[binary-encounter-Bethe (BEB) theory on Hartree-Fock orbitals with an ωB97M-V threshold] gaseous P(OEt)3, name: triethoxyphosphine (remark: not checked against measurements): σ_ion (total, electron impact, 10 eV) = 0.172 Å², σ_ion (total, electron impact, 12 eV) = 0.505 Å², σ_ion (total, electron impact, 15 eV) = 1.87 Å², σ_ion (total, electron impact, 20 eV) = 6.27 Å², σ_ion (total, electron impact, 30 eV) = 13.7 Å², σ_ion (total, electron impact, 50 eV) = 20.6 Å²